DFT results

O diffusion along the Σ9 (114)[1-10] symmetric tilt grain boundary in fcc Au by GGA-PBEsol (remark: the same calculation in r2SCAN missed its lab check) → solute segregation energy from the preferred site in bulk gold (negative for binding) -0.54 eV